Simulation summary

formula & theory & remark & segregation energy of the defect from the TiN lattice interior (negative = trapped at the boundary) [eV] \\
\hline
diffusion of the pair of substitutional Cu and a vacancy on Ti sites along the Σ5 (310)[001] symmetric tilt grain boundary in rock-salt TiN & GGA-PBEsol & not checked against measurements & -1.58 \\